First-principles data

Compound, Symmetry, Case, Theory, Result
michenerite (BiPdTe), -, (100) facet, RPBE, adsorption energy of O by RPBE 1.32 eV; adsorption energy of OH by RPBE 0.60 eV; adsorption energy of O less that of OH by RPBE 0.72 eV
Ag1 Ca1, "Cmcm, orthorhombic", (010) facet, RPBE, adsorption energy of O by RPBE -1.17 eV
Ba1 Ir1 Pa1 Rh1, "Pmmn, orthorhombic", (001) facet, RPBE, adsorption energy of O by RPBE -1.10 eV
Sb2 Si1 Ti5, "I4/mcm, tetragonal", (100) facet, RPBE, adsorption energy of O by RPBE -2.77 eV
Pd1 Pt1 Rh2, "R3m, rhombohedral", (0001) facet, RPBE, adsorption energy of O by RPBE 1.57 eV; adsorption energy of OH by RPBE 0.97 eV; adsorption energy of O less that of OH by RPBE 0.60 eV